When N at the Σ13(510)[001] symmetric tilt GB in bcc Mo (1.32 solute atoms per nm²) is calculated with RPBE (remark: the same calculation in r2SCAN missed its lab check), the segregation energy at the most stable site, relative to the most stable site in bulk Mo (negative = bound) is -1.79 eV.